DFT results

r²SCAN+rVV10 predicts that a Bi(0001) coating on Si-terminated CoSi(111) has an interface separation energy of 1.52 J m⁻², a θ_c of 0 deg and a separation between the metal and substrate slabs of 1.53 Å. r²SCAN+rVV10 gives a film of CrB-type NiB(111) on orthorhombic W2C(111) a work of separation per unit area of 4.11 J m⁻², a d_min (film–substrate) of 1.86 Å and a junction contact potential of 0.92 eV. r²SCAN+rVV10 gives a film of tetragonal SnO2(100) on rhombohedral AlF3(01-12) a work of separation per unit area of 1.41 J m⁻², a d_min (film–substrate) of 1.93 Å and an interface dipole (ID) of -2.25 eV. r²SCAN+rVV10 gives a film of rhombohedral NaRhO2(10-14) on half-Heusler ZrCoBi(100) a work of separation per unit area of 2.05 J m⁻², a d_min (film–substrate) of 1.78 Å and an interface dipole (ID) of 0.19 eV. r²SCAN+rVV10 gives a film of orthorhombic PtGe(101) on hexagonal Ta4AlC3(0001) a work of separation per unit area of 4.07 J m⁻², a d_min (film–substrate) of 2.56 Å and a junction contact potential of 0.05 eV. r²SCAN+rVV10 predicts that a film of fcc Ni(100) on TiSi2(010) [Cmcm] has a work of separation per unit area of 5.95 J m⁻², a d_min (film–substrate) of 2.30 Å and a junction contact potential of -0.28 eV. r²SCAN+rVV10 gives a CuZn(110) coating on TiSi(110) an interface separation energy of 2.44 J m⁻², a min(W_sep, 2γ_metal) of 2.44 J m⁻², a θ_c of 59 deg and a separation between the metal and substrate slabs of 1.77 Å. r²SCAN+rVV10 gives a film of hexagonal Tc(0001) on trigonal La2O2S(0001) (remark: this method failed a lab check: work of separation) a work of separation per unit area of 1.44 J m⁻².